Computed values

According to r2SCAN with HSE06 band edges, Ni on Cu's site in Cu2CdGeTe2S2 (C2) (in the growth that favours it most) has a formation energy with the Fermi level at midgap of 0.64 eV.
At the DD-RSH-CAM level, Ba on Cs's site in CsNaTiO3 (Cmcm) (remark: further charges may be stable) shows a donor level (+/0) above Ev of 5.34 eV and a donor level (+/0) below Ec of 1.85 eV.
At the r2SCAN with HSE06 band edges level, chlorine at the oxygen position in monoclinic Rb2Bi2(SeO3)3F2 (Cm) (4b lattice site, (x, y, z) = (0.31, 0.22, 0.04), growth limit where this defect forms most easily) (remark: further charges may be stable) shows a formation energy with the Fermi level at midgap of 1.62 eV.
At the r2SCAN+rVV10 with HSE06 band edges level, Se on Mo's site in WMoSe4 (P-6m2) (remark: further charges may be stable) shows a zero-phonon line (ZPL) for electron capture at q = 0 of 0.72 eV, a relaxation energy for electron capture in charge state 0 of 0.05 eV, a photoluminescence peak energy for radiative recombination of a conduction-band electron with the defect in charge state 0 of 0.68 eV and a spectral width of the emission at T = 300 K (e⁻ capture, initial q = 0) of 0.12 eV.
At the r2SCAN level, a (001)-oriented surface of Er-124 (Ba2ErCu4O8) (terminated by Cu4O6 over Ba2ErO2) shows a workfunction of 6.08 eV.
According to HSE06, Sn on Bi's site in Bi4Ge3O12 (I-43d) has a donor level (+/0) above Ev of 2.24 eV, a donor level (+/0) below Ec of 2.72 eV, an acceptor level (0/-) above Ev of 2.37 eV and an acceptor level (0/-) below Ec of 2.59 eV.
According to r2SCAN with HSE06 band edges, thulium at the calcium position in monoclinic calcium tantalum oxide Ca4Ta2O9 (P2_1/c) (2d site at (0.5, 0, 0.5), at the chemical potential limit giving the lowest defect formation energy) (remark: further charges may be stable) has a defect formation energy of the +1 charge state for EF at the valence band edge of -4.42 eV and a defect formation energy of the 0 charge state for EF at the valence band edge of 0.63 eV.
According to r2SCAN, a (001)-oriented surface of orthorhombic In2GeS4 (Pnma) (terminated by S over S) has a height of occupied surface states above the valence-band maximum (VBM) of 0.13 eV and a direction-averaged surface stress (tensile positive) of -0.1 N/m.
At the HSE06 level, aluminum at the gallium position complexed with aluminum at the gallium position in monoclinic InGaZnO4 (IGZO) (P2/m) (compositionally ordered alloy) (remark: shallow levels aren't counted) shows a sole stable charge state q of 0 e.
According to r2SCAN, the (11-20) surface of Ag3AsSe3 (R3c) (ending in Ag over AgSe) has an outward displacement of the outermost Ag atoms relative to the slab centre of -1.03 Å.
According to r2SCAN, a (111)-oriented surface of vasilite (Pd16S7) (terminated by S over Pd) has a workfunction of 5.25 eV.
According to r2SCAN with HSE06 band edges, an oxygen vacancy in monoclinic ZrSi2O6 (C2/c) (Wyckoff site 8f, x = 0.14, y = 0.5, z = 0.96) (remark: further charges may be stable) has a transition level (2+/0) above Ev of 3.84 eV, a transition level (2+/0) below Ec of 2.95 eV, an acceptor level (0/-) above Ev of 6.25 eV and an acceptor level (0/-) below Ec of 0.54 eV.
According to r2SCAN+rVV10, a (001)-oriented surface of monoclinic yttrium scandium telluride YScTe3 (P2_1/m) (terminated by Te over Y, from the bulk band edges) has an electron affinity of 5.82 eV.
According to r2SCAN, the (001) surface of BaFe2IrO6(O2) (P-1) (ending in O over FeO and, on the other side, ending in O over Ba) has a mean surface excess energy per unit area of 0.78 J m⁻² and a half the trace of the mean surface stress tensor (tensile positive) of 0.1 N/m.
According to r2SCAN, a (110)-oriented surface of orthorhombic barium iron nitride BaFeN2 (Cmce) (terminated by BaN over N, from the bulk band edges) has an electron affinity of 2.63 eV.
According to r2SCAN, a dilute Sn solute in Ti3Se4 (C2/m) (remark: it replaces Se) has a solution enthalpy at the solid solubility limit of 1.08 eV and a solute-induced volume change of 3.5 Å³ per solute atom.
At the r2SCAN with HSE06 band edges level, tungsten at an interstitial site in 4H-silicon carbide (in the growth limit that most favours this defect) shows a defect formation energy of the -1 charge state for EF at the valence band edge of 13.77 eV and a defect formation energy of the -2 charge state for EF at the valence band edge of 17.02 eV.
According to r2SCAN+rVV10 with HSE06 band edges, oxygen at the selenium position in α-tin selenide (Pnma) (in the growth limit that most favours this defect) has a formation energy with the Fermi level at midgap of 0.86 eV.
According to r2SCAN, a (110)-oriented surface of monoclinic Cd2Si2As3P (C2) (terminated by a half-occupied layer of As over Cd, from the bulk band edges) has an ionization energy of 4.70 eV.
According to r2SCAN+U, a (11-1)-oriented surface of monoclinic ZnNiP4O12 (C2/c) (terminated by a half-occupied layer of O over Zn (out of ZnO), O, PO, O, O, O, PO, P (out of PO) and O and, on the other side, terminated by O (out of PO) over P, O, O (out of ZnO), a half-occupied layer of O and 2 O) has a mean surface excess energy per unit area of 0.68 J m⁻², a height of occupied surface states above the valence-band maximum (VBM) of 1.25 eV, a surface LUMO depth below the bulk conduction band minimum of 1.02 eV and a half the trace of the mean surface stress tensor (tensile positive) of 0.9 N/m.
At the HSE06 level, a substitutional aluminum impurity complexed with interstitial carbon in cubic diamond (carbon) (remark: the host may rearrange around Al_C–C_i(-3)) shows a magnetic moment (q = -3) of 0 μB.
At the r2SCAN with HSE06 band edges level, iron at the gallium position in cubic gallium aluminum nitride GaAl3N4 (P-43m) (in the growth limit that most favours this defect) shows a defect formation energy of the +3 charge state for EF at the valence band edge of 0.18 eV, a defect formation energy of the +2 charge state for EF at the valence band edge of 0.11 eV, a defect formation energy of the +1 charge state for EF at the valence band edge of 0.49 eV, a defect formation energy of the 0 charge state for EF at the valence band edge of 1.42 eV, a defect formation energy of the -1 charge state for EF at the valence band edge of 5.15 eV and a defect formation energy of the -2 charge state for EF at the valence band edge of 10.38 eV.
At the r2SCAN with HSE06 band edges level, interstitial strontium in monoclinic SrV2O6 (strontium metavanadate) (C2/m) (in the growth limit that most favours this defect) (remark: further charges may be stable; The perfect crystal gains by a distortion that a defect or a carrier set off in another calculation, so it is probably unstable at 0 K, and these numbers are for the undistorted form) shows a defect formation energy of the +2 charge state for EF at the valence band edge of -1.91 eV and a defect formation energy of the +1 charge state for EF at the valence band edge of 1.15 eV.
At the r2SCAN+rVV10 with HSE06 band edges level, a silicon-on-sulfur antisite defect in monoclinic Ac3Si2S8I (C2/c) (Wyckoff position 8f (0.22, 0.43, 0.41), at the chemical potential limit most favorable to the defect) (remark: further charges may be stable) shows a defect formation energy of the +4 charge state for EF at the valence band edge of -1.58 eV, a defect formation energy of the +3 charge state for EF at the valence band edge of -0.36 eV, a defect formation energy of the +2 charge state for EF at the valence band edge of 0.58 eV, a defect formation energy of the +1 charge state for EF at the valence band edge of 1.92 eV, a defect formation energy of the 0 charge state for EF at the valence band edge of 3.49 eV and a defect formation energy of the -1 charge state for EF at the valence band edge of 5.64 eV.